With SCAN, we obtain for Mo2VCsO8 (P-3m1, #164) an enthalpy of formation of -2.37 eV atom⁻¹.
Calculations on SnHgSTe (Pmm2) with PET-OMAD-S (machine-learned potential) yield an enthalpy of formation of -0.20 eV atom⁻¹.
With DFT-PBE, we obtain for GeBiSbS4 (I-4m2, #119) an enthalpy of formation of -0.18 eV atom⁻¹.
With PET-OMat-S (machine-learned potential), we obtain for Au6BSi2 (P-62m, #189) an enthalpy of formation of 0.23 eV atom⁻¹.
Calculations on Ga4AlSb5 (I-4) with r2SCAN+D3(BJ) (remark: doubtful: it includes the strain energy of another functional's geometry) yield an enthalpy of formation of -0.21 eV atom⁻¹.
Calculations on TiAlN (P31m) with DFT-PBE yield an enthalpy of formation of -0.74 eV atom⁻¹.
With DFT (LDA), we obtain for IrRu3 (Pmm2, #25) (remark: doubtful: it includes the strain energy of another functional's geometry) an enthalpy of formation of 0.00 eV atom⁻¹.
With PBE+U, we obtain for NiCrLa2O6 (R-3, #148) an enthalpy of formation of -2.85 eV atom⁻¹.
With revPBE, we obtain for WPb3S6 (Fm-3m, #225) (remark: doubtful: it includes the strain energy of another functional's geometry) an enthalpy of formation of -0.03 eV atom⁻¹.
Calculations on Zr2HfCN2 (Immm, #71) with DFT-PBE yield an enthalpy of formation of -1.54 eV atom⁻¹.
With SevenNet-l3i5 (machine-learned potential), we obtain for ZrMoNi6 (Pmm2) an enthalpy of formation of -0.28 eV atom⁻¹.
Calculations on ScInCs2H6 (Fm-3m, #225) with DFT (r2SCAN) (remark: doubtful: it includes the strain energy of another functional's geometry) yield an enthalpy of formation of -0.21 eV atom⁻¹.
With PET-OMat-S (machine-learned potential), we obtain for iron diantimonide (Pnnm, #58) an enthalpy of formation of -0.03 eV atom⁻¹. In the lab, FeSb2 (Pnnm) shows a formation enthalpy of -15.1 kJ/mol (298 K).
With DFT-PBEsol, we obtain for V3HfSe8 (P1, #1) an enthalpy of formation of -0.66 eV atom⁻¹.
Calculations on Ni7Sn4 (P-6m2) with DFT-PBEsol (remark: doubtful: it includes the strain energy of another functional's geometry) yield an enthalpy of formation of -0.23 eV atom⁻¹.
Calculations on ordered SnPtS3.5Se0.5 (P3m1, #156) with PET-OMat-S+D3(BJ) (machine-learned potential) yield an enthalpy of formation of -0.47 eV atom⁻¹.
Calculations on In3PAs2 (Imm2, #44) with r2SCAN+rVV10 yield an enthalpy of formation of -0.36 eV atom⁻¹.
With DFT (r2SCAN), we obtain for NiPdS2 (Pmm2, #25) (remark: doubtful: it includes the strain energy of another functional's geometry) an enthalpy of formation of -0.45 eV atom⁻¹.
Calculations on W2NbCN2 (P3m1, #156) with DFT (r2SCAN) yield an enthalpy of formation of -0.19 eV atom⁻¹.
With SevenNet-0 (machine-learned potential), we obtain for Al2NiTi (I4/mmm, #139) an enthalpy of formation of -0.35 eV atom⁻¹.
With PET-OMat-S (machine-learned potential), we obtain for GeSi11 (C2, #5) an enthalpy of formation of 0.00 eV atom⁻¹.
Calculations on Pb2TiZrO6 (P4/mmm) with DFT (r2SCAN) yield an enthalpy of formation of -2.58 eV atom⁻¹.
With rVV10, we obtain for NbPt3S4Se4 (P2/m) an enthalpy of formation of -0.45 eV atom⁻¹.
With PET-OMat-S (machine-learned potential), we obtain for inverse perovskite AlSc3N an enthalpy of formation of -1.11 eV atom⁻¹.
With r2SCAN+rVV10, we obtain for ordered GaP0.25As0.25Sb0.5 (Cm, #8) (remark: doubtful: it includes the strain energy of another functional's geometry) an enthalpy of formation of -0.30 eV atom⁻¹.
With PET-OMat-S (machine-learned potential), we obtain for PtRu2 (P-3m1, #164) an enthalpy of formation of 0.03 eV atom⁻¹.
Calculations on CdZnSiGeO6 (R3) with DFT-PBE (remark: doubtful: it includes the strain energy of another functional's geometry) yield an enthalpy of formation of -1.73 eV atom⁻¹.
Calculations on Co3Mn (P4/mmm, #123) with SevenNet-l3i5 (machine-learned potential) yield an enthalpy of formation of 0.05 eV atom⁻¹.
With DFT (r2SCAN), we obtain for NbZr2HfO8 (Amm2, #38) an enthalpy of formation of -3.42 eV atom⁻¹.
With PET-OMat-S+D3(BJ) (machine-learned potential), we obtain for Ga5InP6 (Cm, #8) an enthalpy of formation of -0.35 eV atom⁻¹.
With DFT-PBEsol, we obtain for ZnCaO2 (R3m, #160) an enthalpy of formation of -2.07 eV atom⁻¹.
With DFT-PBE, we obtain for Pt3PdGe2Si2 (Pm, #6) an enthalpy of formation of -0.54 eV atom⁻¹.